1. Si, Ge at a substitutional site next to N at a substitutional site (Ge_Si–N_Si), charge -1, C3v symmetry, local vibrational mode: the only one, 2-fold degenerate: PBEsol at r²SCAN's lattice harmonic vibrational frequency (64-site supercell, single k-point) 679 1/cm